Computed values

Calculations on Pd6CuZn2 (space group P42/mnm, No. 136) with r²SCAN yield a quadrupole coupling size (Zn) of 2.41 MHz and a highest NQR line (Zn) of 0.662 MHz.

Calculations on MgHfMoO6 (space group P42nm, No. 102) with r²SCAN yield a quadrupole coupling size (Hf) of 890 MHz, a highest NQR line (Hf) of 190 MHz, a field gradient Vzz (Mo) of -3.27 ×10²¹ V/m², a field gradient's asymmetry (Mo) of 0.46, a quadrupole coupling size (Mo) of 1.74 MHz and a highest NQR line (Mo) of 0.502 MHz.

Calculations on Fe5B2As (space group I4/mcm, No. 140) with r²SCAN yield a quadrupole coupling size (As) of 59.6 MHz and a highest NQR line (As) of 29.8 MHz.

Calculations on Sr3ZnAl3Ge2 (space group P-62m) with r²SCAN yield a quadrupole coupling size (Zn) of 0.596 MHz, a highest NQR line (Zn) of 0.179 MHz, a field gradient Vzz (Al) of -0.57 ×10²¹ V/m², a field gradient's asymmetry (Al) of 0.73, a quadrupole coupling size (Al) of 2.02 MHz and a highest NQR line (Al) of 0.558 MHz.